DFT results

formula & system & method & remark & Franck–Condon energy E$_{FC}$ in final charge state +1, from the ground-state geometry of initial charge state 0 [eV] & electron–phonon coupling strength (Huang–Rhys factor) in charge state +1, from the geometry of charge state 0 & 1D effective phonon energy ħΩ, charge +1, +1/0 CCD [meV] & Franck–Condon energy E$_{FC}$ in final charge state 0, from the ground-state geometry of initial charge state +1 [eV] & electron–phonon coupling strength (Huang–Rhys factor) in charge state 0, from the geometry of charge state +1 & 1D effective phonon energy ħΩ, charge 0, +1/0 CCD [meV] \\
\hline
sapphire (Al$_2$O$_3$) & Ga$_{\mathrm{Al}}$–V$_{\mathrm{O}}$ center, spin magnetic moments of 1 and 0 μB in charge states +1 and 0, respectively & HISS & one charge is never the lowest (negative U); such values missed their lab check & 1.95 & 55 & 30 & 1.97 & 57 & 29 \\